Computed values

With harmonic transition-state theory on RPBE//rev-vdW-DF2, we obtain for the bimolecular surface reaction of Zn(C2H5)2F and RuF4 adsorbates to Ru(C2H5)F4 and Zn(C2H5)F adsorbates on the (0001) face of ruthenium (remark: only an estimate, as no saddle converged) a log10 of the forward rate constant in s⁻¹ (200 °C, per site at unit coverages) of 8.8, a log10 of the forward rate constant in s⁻¹ (300 °C, per site at unit coverages) of 9.5, a log10 of the forward rate constant in s⁻¹ (400 °C, per site at unit coverages) of 10.0 and a log10 of the backward rate constant in s⁻¹ (300 °C, per site at unit coverages) of 1.2.
Calculations on MoO2Cl2 adsorbed on a full inhibitor layer of (dimethylamino)trimethylsilane (bound by SiMe3(NMe2) + H* → SiC3H9* + C2H7N; 2.5 per nm²), less one molecule per cell, on α-cristobalite SiO2(101) with 4.9 single silanols per nm² (1.63 nm² cell) with r²SCAN+rVV10 yield a shortest distance from the molecule's O to the surface's H of 1.93 Å, a shortest distance from the molecule's Mo to the surface's O of 2.33 Å, a height of the precursor's Mo above the undisturbed layer's top heavy atom of -0.7 Å and a net Bader charge of the adsorbed molecule of -0.06 e.
With PBE0-D3(BJ)//ωB97X-D3(BJ), we obtain for the gas-phase dissociative electron attachment e⁻ + SiMe2(NHMe) → SiMe(NHMe) + CH3⁻ (remark: not checked against measurements) a thermochemical threshold energy at 0 K of 2.21 eV.
With rev-vdW-DF2, we obtain for *CHCCCH → *CHCCC + *H over Mo(110) (remark: not checked against measurements) a reaction energy (each species adsorbed separately) of -0.17 eV.
Calculations on wurtzite Al<sub>0.67</sub>Sc<sub>0.33</sub>N doped with 12.5% Gd on the cation sites (no applied stress, one quasirandom Al<sub>26</sub>Sc<sub>16</sub>Gd<sub>6</sub>N<sub>48</sub> supercell, single-domain homogeneous reversal by way of the h-BN-type structure) with DFT (LDA) (remark: the same calculation in r2SCAN+rVV10 missed its lab check; real films switch at far lower fields) yield an intrinsic coercive field from the path's steepest slope (forward) of 10.2 MV/cm and an intrinsic coercive field from the path's steepest slope (backward) of 9.4 MV/cm.
Calculations on initially bare monoclinic ZrO2(-111), after adsorbing 6.8 HBr per nm² (1.33 nm² cell) with r²SCAN+rVV10 (remark: a rebuilt layer, which a real surface needn't reach; from a provisional projection) yield a mean Br-Zr ICOHP (added Br bonded to 1 Zr) of -2.99 eV and a mean Br-Zr bond order ICOBI (added Br bonded to 1 Zr) of 0.57.
Calculations on an O atom (bonded to 2 Ga and 1 Zn; 3.13 Å from the defect) at an O vacancy (charge 0; the missing O was bonded to 2 Ga and 1 Zn; nearest metals Ga at 1.6 Å, Ga at 1.7 Å, Zn at 2.6 Å, Ga at 3.3 Å and Zn at 3.5 Å) in a-InGaZnO<sub>4</sub> (low density, 5.24 g/cc) with DFT-r2SCAN (remark: not checked against measurements; a learned potential made the glass; with the core hole its sign may differ) yield an initial-state O 1s binding-energy shift (relative to its element's mean in the defect-free film) of 1.07 eV and an initial-state O 1s binding-energy shift (relative to the same atom without the defect) of 0.36 eV.
With ωB97X-D3(BJ), we obtain for the Ni(CH<sub>2</sub>CHCH<sub>2</sub>)<sub>2</sub> + HCl → Ni(CH<sub>2</sub>CHCH<sub>2</sub>)Cl + CH<sub>3</sub>CHCH<sub>2</sub> protolysis transition state in the gas phase (S = 0 pathway) a H-C distance (forming bond) of 1.55 Å and a H-C Mayer bond order (forming bond) of 0.28.
Calculations on methoxo(methyl)bis(methylcyclopentadienyl)hafnium adsorbed on a full inhibitor layer of 3-hexyne (bound by hexyne → C6H9* + ½ H2; 2.7 per nm²), less one molecule per cell, on Cu (111), bare (1.48 nm² periodic slab model) with optB88-vdW//r²SCAN+rVV10 (remark: not checked against measurements) yield a molecular adsorption energy (negative if bound) of -1.17 eV.
With r²SCAN-D4//PBE0-D3(BJ), we obtain for the gas-phase reaction HfF4(C2H4) → HfF4 + C2H4 (remark: not checked against measurements) a bond dissociation enthalpy at 298 K of 32.3 kJ/mol.
Calculations on the reaction H(surface) + HF(g) → F(surface) + H2(g) on Si(100)(2×1)-H (one H atop each dimer atom) with 6.8 F per nm² substituted for H (in-plane supercell area: 1.18 nm2) with rev-vdW-DF2//r²SCAN+rVV10 (remark: r2SCAN+rVV10 missed its lab check on metals) yield a mean reaction energy (from zero up to this coverage) of -0.94 eV and a mean reaction energy (from 5.1 per nm² up to this coverage) of -0.89 eV.
With B2GP-PLYP-D3(BJ)//ωB97X-D3(BJ), we obtain for the gas-phase dissociative electron attachment e⁻ + triaz → (CH3)2CHNN + NiPr⁻ (parent molecule: the neutral radical of the 1,3-diisopropyltriazenido ligand) (remark: not checked against measurements) a thermochemical threshold energy at 0 K of 1.28 eV.
With r²SCAN+rVV10, we obtain for the reaction O-[C4H12NSi]* + HfCpCl3 → O-Hf(C5H5)Cl2* + [C4H12NSi]Cl (HfCpCl3 = trichloro(cyclopentadienyl)hafnium) at a full inhibitor layer of bis(dimethylamino)dimethylsilane (bound by SiMe2(NMe2)2 + H* → SiC4H12N* + C2H7N; 1.7 per nm²) on a-HfO<sub>2</sub> slab with 6.7 surface OH per nm² (1.19 nm² periodic slab model) (remark: not checked against measurements; an unconfirmed saddle; one patch of a glass that a learned potential made) a transition-state energy (relative to the separated reactants) of 1.51 eV and an activation barrier (from the adsorbed state) of 2.06 eV.
Calculations on the reaction AlMe3 → AlMe2* + Me* (dissociative adsorption) on bare α-Al2O3(0001) (1.37 nm² cell) with r²SCAN+rVV10 (remark: the path is probably at a poor site; charges from the smooth valence density) yield a total Bader charge of the atoms that came from the gas (with the products adsorbed) of 0.10 e.
Calculations on Mg<sub>Si</sub>-O<sub>N</sub> in β-Si<sub>3</sub>N<sub>4</sub> (charge +1, spin 1, on the N site with 3 Si at a mean 1.74 Å, about C1 symmetry, nucleus: Si with 4 N at 1.71 to 1.74 Å, 1.74 Å from the atom with the most spin) with PBEsol on HSE06 geometries (remark: the isotropic part lacks core polarization) yield an isotropic ²⁹Si hyperfine coupling a of 10.7 MHz and an axial ²⁹Si hyperfine coupling b (A∥ = a + 2b) of -0.13 MHz.
Calculations on the gas-phase reaction NiCl2(OMe2) → NiCl2 + Me2O with ωB97M-V//PBE0-D3(BJ) (remark: this method missed its lab check) yield a bond dissociation enthalpy at 298 K of 87.4 kJ/mol, a Gibbs energy of reaction at 298 K and 1 bar of 50 kJ/mol, a Gibbs energy of reaction at 500 K and 1 bar of 24 kJ/mol and a Gibbs energy of reaction at 700 K and 1 bar of -3 kJ/mol.
With DD-r²SCAN, we obtain for the Mo<sub>In</sub> defect in c-In<sub>2</sub>O<sub>3</sub> (In site surrounded by 6 O atoms averaging 2.19 Å away, m<sub>tot</sub>(q = +3) = 0 μB, m<sub>tot</sub>(q = +2) = 1 μB) (remark: the host also self-traps holes; such barriers missed their lab check, and real ones can be far lower) a classical capture barrier from the configuration-coordinate curves (hole capture at charge +2) of 0.30 eV and a Marcus capture barrier (hole capture at charge +2) of 0.25 eV.
With rev-vdW-DF2, we obtain for the reaction Co(iPr-dad)* → Co* + iPr-dad* on Al/Co-terminated CoAl(110) (iPr-dad: 1,4-diisopropyl-1,4-diazabutadiene) (remark: this method puts whole depositions too far uphill; the program warned about an electronic state) a reaction energy (each species adsorbed separately) of -0.46 eV.
Calculations on the gas-phase ligand exchange Mo(CH2CHCH2)Cp(CO)2 + Al(CH3)3 → Mo(CH2CHCH2)(CH3)(CO)2 + Al(CH3)2Cp with ωB97X-D3(BJ) yield a transition-state entropy at 298 K and 1 bar (relative to the separated reactants, singlet path, step 1 of 2) of -201.8 J/(mol K) and a zero-point contribution to the transition-state enthalpy (relative to the separated reactants, singlet path, step 1 of 2) of 6.2 kJ/mol.
With r²SCAN+rVV10, we obtain for the reaction PH3(g) + H* → PH2* + H2(g) (exchange with a surface group; the two bonds swap partners) at a surface Si atom on H-covered Si(001)-2×1, with one Ge atom just under the site (2.36 nm² cell) (remark: not checked against measurements) an adsorption energy before reaction (negative if bound) of -0.20 eV, a reaction energy (from the separated reactants to the separated products) of -0.28 eV, a reaction energy (from the separated reactants to the adsorbed products, before desorption) of -0.30 eV and a desorption energy of the gaseous product of 0.03 eV.
With ωB97M-V//ωB97X-D3(BJ), we obtain for the product complex of the gas-phase ligand exchange Al(CH3)2Cl + Al(C2H5)3 → Al(C2H5)(CH3)2 + Al(C2H5)2Cl (singlet) (remark: not checked against measurements) an enthalpy at 298 K relative to the separated reactants of -105.1 kJ/mol.
With r²SCAN ΔSCF on r²SCAN+rVV10 geometries, we obtain for an N atom (bonded to O and N, and to Si and Ti of the surface) of intact adsorbed N2O on bare C54-phase TiSi<sub>2</sub>(001) (coverage 0.64 × 10¹⁴ cm⁻²) (remark: not checked against measurements; the thin slab distorts; the surface is metastable, as it has a lower form; at best metastable, as a reacted form is lower) a core-level N 1s binding-energy shift (relative to N bonded to N and O in gaseous N2O, after adding the adsorbate-free surface's work function) of -8.88 eV, an initial-state part of the N 1s shift (relative to N bonded to N and O in gaseous N2O, after adding the adsorbate-free surface's work function) of -3.61 eV and a final-state (screening) part of the N 1s shift (relative to N bonded to N and O in gaseous N2O, after adding the adsorbate-free surface's work function) of -5.27 eV.
Calculations on the reaction CH2CC* → CHCC* + H* on Rh(211) with rev-vdW-DF2 (remark: this method missed its lab check) yield an activation barrier from the adsorbed reactant of 0.96 eV.
Calculations on bis(tert-butylimido)bis(dimethylamido)molybdenum adsorbed on a full inhibitor layer of 3-hexyne (bound by hexyne → C6H9* + ½ H2; 3.4 per nm²), less one molecule per cell, on W (110), bare (1.48 nm² periodic slab model) with r²SCAN+rVV10 (remark: not checked against measurements) yield a molecular adsorption energy (negative if bound) of -0.94 eV.